crystal  symmetry  functional  remark  energy of mixing from GaLuO3 and GaInO3 in the R3 structure [meV/atom]
Ga$_{2}$LuInO$_{6}$  No. 146  DFT (PBEsol)  doubtful: the cell and its end members may not have kept one structure  6.794